According to r2SCAN+rVV10, SrHo₂Te₄ in Pnma (remark: 4f moments left out) has a total magnetic moment per atom of 0.00 μB per atom.
At the DFT-r2SCAN level, Ti7V2Sn2C8 in P-3m1 shows a total magnetic moment per atom of 0.00 μB per atom.
At the DFT-r2SCAN level, LiCa₂YS₄ in Cmmm shows a total magnetic moment per atom of 0.00 μB per atom.
At the DFT-r2SCAN level, Co₂SiB₂ in Immm (remark: the magnetic order is undecided) shows a total magnetic moment per atom of 0.00 μB per atom.
At the r2SCAN+rVV10 level, In5Se in C2/m shows a total magnetic moment per atom of 0.00 μB per atom.
At the r2SCAN+U level, Bi₁₄Mg₃Ni₅As₂O₄₈ in P2 (remark: the magnetic order is undecided) shows a total magnetic moment per atom of 0.03 μB per atom.
At the DFT-r2SCAN level, Hf₂Hg in I4/mmm shows a total magnetic moment per atom of 0.00 μB per atom.
At the DFT-r2SCAN level, Zr5B4As2N2 in P-3m1 shows a total magnetic moment per atom of 0.00 μB per atom.
According to HSE06+D3, AgI (silver monoiodide) in C2/c has a total magnetic moment per atom of 0.00 μB per atom.
At the r2SCANh level, Ag₁₆HfTa₁₄MoO₄₈ in R3 shows a total magnetic moment per atom of 0.00 μB per atom.
At the r2SCAN+rVV10 level, ordered Sn₀.₂₅Ge₀.₅Si₀.₂₅ in I4̄2d shows a total magnetic moment per atom of 0.00 μB per atom.
At the DFT-r2SCAN level, Ga(OH)₂F in Cc shows a total magnetic moment per atom of 0.00 μB per atom.
At the DFT-r2SCAN level, ZnGeN2 in Pmc21 shows a total magnetic moment per atom of 0.00 μB per atom.
At the DFT-r2SCAN level, Ba₄Pm₂Cu₅TaO₁₄ in P4/mbm (remark: 4f moments left out) shows a total magnetic moment per atom of 0.00 μB per atom.
According to DFT-r2SCAN, Gd₂SiO₅ (gadolinium orthosilicate) in P2₁/c (remark: the magnetic order is undecided) has a total magnetic moment per atom of 0.00 μB per atom.
According to DFT-HSE06, CsTh₂P₃ in P3̄m1 has a total magnetic moment per atom of 0.00 μB per atom.
According to r2SCAN+rVV10, TiPtSi in F4̄3m has a total magnetic moment per atom of 0.00 μB per atom.
At the DFT-r2SCAN level, Sc₆Hf₇Ti₃AsTe₃₁ in P3m1 shows a total magnetic moment per atom of 0.00 μB per atom.
At the DFT-r2SCAN level, Sc₄Ti₃N₅ in P6₃/mmc shows a total magnetic moment per atom of 0.00 μB per atom.
At the DFT-r2SCAN level, RbSc₁₉Zr₄O₄ in P6̄m2 (remark: the magnetic order is undecided) shows a total magnetic moment per atom of 0.32 μB per atom.
At the r2SCAN+rVV10 level, Tl₂Sc₄O₇ in C2/m shows a total magnetic moment per atom of 0.00 μB per atom.
At the r2SCAN+rVV10 level, chalcopyrite Ga₀.₅Al₀.₅N shows a total magnetic moment per atom of 0.00 μB per atom.
At the DFT-r2SCAN level, SrY₂Zr₆N₉ in P3̄1m shows a total magnetic moment per atom of 0.00 μB per atom.
According to rev-vdW-DF2, Ge₂TeI₂ in R3̄m has a total magnetic moment per atom of 0.00 μB per atom.